formula; case; theory; remark; ¹¹⁵In Fermi contact hyperfine coupling [MHz]; ¹¹⁵In hyperfine coupling tensor principal component (smallest in magnitude) [MHz]; intermediate-magnitude principal value of the ¹¹⁵In hyperfine tensor [MHz]; principal ¹¹⁵In hyperfine coupling constant of greatest magnitude [MHz]
amorphous In-Ga-Zn oxide (In:Ga:Zn = 10:1:1); "In atom (neighbours O at 2.09, 2.10, 2.18, 2.21, 2.26 and 2.51 Å; nearest metal Zn at 2.96 Å; 6.87 Å from the defect) at an O vacancy holding one H (charge 0; as H on metal; the missing O was bonded to 3 In and 1 Ga; nearest metals Ga at 1.8 Å, In at 2.3 Å, In at 2.5 Å, In at 2.8 Å and In at 3.5 Å)"; DFT (r2SCAN); "not checked against measurements; a learned potential made the glass; it may ionize in a larger cell; this method's Ga and In couplings were 30 to 70% too small in two measured radicals; the isotropic part lacks core polarization; this form is never the stable one in HSE06"; 160; 155; 156; 169
amorphous oxide with a metal composition of In:Ga:Zn = 1:3:6; "In atom (neighbours O at 2.10, 2.10, 2.11, 2.28 and 2.32 Å; nearest metal Zn at 3.11 Å; 4.26 Å from the defect) at an O vacancy holding one H (charge 0; as H on metal; the missing O was bonded to 1 In, 2 Ga and 1 Zn; nearest metals Zn at 1.7 Å, Ga at 1.9 Å, Ga at 2.3 Å, In at 2.7 Å and Ga at 3.2 Å)"; HSE06 on r2SCAN geometries; "not checked against measurements; a learned potential made the glass; it may ionize in a larger cell; this method's Ga and In couplings were 30 to 70% too small in two measured radicals; the isotropic part lacks core polarization; this form is never the stable one in HSE06"; 299; 295; 295; 307
amorphous oxide with a metal composition of In:Ga:Zn = 2:1:1; "In atom (neighbours O at 2.13, 2.13, 2.21, 2.22, 2.28 and 2.30 Å; nearest metal Zn at 2.87 Å; 4.97 Å from the defect) at an O vacancy with one H 2.0 Å away (charge 0; as H on metal; the missing O was bonded to 1 In, 1 Ga and 1 Zn; the metals nearest to the vacant site are Ga at 1.7 Å, In at 2.3 Å, Zn at 2.6 Å, Zn at 2.9 Å and Ga at 3.4 Å)"; DFT (r2SCAN); "not checked against measurements; a learned potential made the glass; this method's Ga and In couplings were 30 to 70% too small in two measured radicals; the isotropic part lacks core polarization; this form is never the stable one in HSE06"; 92.1; 89.2; 89.6; 97.4
amorphous oxide with a metal composition of In:Ga:Zn = 1:4:1; "In atom (neighbours O at 2.07, 2.10, 2.12, 2.13 and 2.14 Å; nearest metal Ga at 3.30 Å; 3.12 Å from the defect) at an O vacancy with one H 2.2 Å away (charge 0; as H on metal; the missing O was bonded to 3 Ga; the metals nearest to the vacant site are Ga at 1.6 Å, Ga at 1.7 Å, Ga at 2.4 Å, Ga at 3.7 Å and Ga at 3.7 Å)"; HSE06 on r2SCAN geometries; "not checked against measurements; a learned potential made the glass; this method's Ga and In couplings were 30 to 70% too small in two measured radicals; the isotropic part lacks core polarization; this form is never the stable one in HSE06"; -21.6; -18.9; -22.7; -23.3
amorphous oxide with a metal composition of In:Ga:Zn = 1:1:2; "In atom (neighbours O at 2.10, 2.11, 2.12, 2.14 and 2.36 Å; nearest metal Ga at 3.22 Å; 4.22 Å from the defect) at an O vacancy with one H 3.6 Å away (charge 0; as H on metal; the missing O was bonded to 1 In, 1 Ga and 2 Zn; the metals nearest to the vacant site are In at 2.0 Å, In at 2.0 Å, Zn at 2.1 Å, Ga at 2.6 Å and Zn at 3.3 Å)"; DFT (r2SCAN); "not checked against measurements; a learned potential made the glass; it may ionize in a larger cell; this method's Ga and In couplings were 30 to 70% too small in two measured radicals; the isotropic part lacks core polarization; this form is never the stable one in HSE06"; 173; 171; 172; 177
amorphous In-Ga-Zn oxide (In:Ga:Zn = 2:3:1); "In atom (neighbours O at 2.05, 2.09, 2.11, 2.15 and 2.24 Å; nearest metal Ga at 2.95 Å; 2.57 Å from the defect) at an O vacancy with one H 3.0 Å away (charge 0; as H on metal; the missing O was bonded to 2 In, 1 Ga and 1 Zn; the metals nearest to the vacant site are In at 1.9 Å, In at 2.0 Å, In at 2.6 Å, In at 2.9 Å and In at 3.4 Å)"; LAK on r2SCAN geometries; "not checked against measurements; a learned potential made the glass; the structure isn't a minimum in HSE06; the isotropic part lacks core polarization; this form is never the stable one in HSE06"; 11.2; 7.7; 10.8; 15.1
a-InGaZnO4 at a low density of 5.53 g/cm³; "In atom (neighbours O at 2.09, 2.10, 2.10, 2.20 and 2.24 Å; nearest metal In at 3.12 Å; 5.58 Å from the defect) at an O vacancy with one H 2.6 Å away (charge 0; as H on metal; the missing O was bonded to 1 Ga and 3 Zn; the metals nearest to the vacant site are Ga at 2.0 Å, Zn at 2.3 Å, Zn at 2.6 Å, Zn at 2.8 Å and Zn at 3.3 Å)"; HSE06 on r2SCAN geometries; "not checked against measurements; a learned potential made the glass; the structure isn't a minimum in HSE06; it may ionize in a larger cell; this method's Ga and In couplings were 30 to 70% too small in two measured radicals; the isotropic part lacks core polarization; this form is never the stable one in HSE06"; 90.0; 89.0; 89.0; 92.0
amorphous In-Ga-Zn oxide (In:Ga:Zn = 4:1:1); "In atom (neighbours O at 2.07, 2.08, 2.15 and 2.18 Å; nearest metal In at 3.16 Å; 1.89 Å from the defect) with the most spin in its sphere at an O vacancy with one H 4.0 Å away (charge 0; as H on metal; the missing O was bonded to 3 In and 1 Ga; the metals nearest to the vacant site are In at 1.8 Å, In at 1.9 Å, In at 2.5 Å, In at 3.3 Å and In at 3.4 Å)"; LAK on r2SCAN geometries; "not checked against measurements; a learned potential made the glass; it may ionize in a larger cell; the isotropic part lacks core polarization; this form is never the stable one in HSE06"; 1760; 1697; 1702; 1881